We ran DFT (PBEsol) on Zn substituting for Al at the Σ5 (210)[001] symmetric tilt grain boundary in L12 Al$_3$Sc (boundary loaded with 0.89 solute atoms per nm²) (remark: not checked against measurements) and found that its segregation energy from the same sort of site in bulk Al3Sc (negative if bound) (most stable site) is -0.28 eV.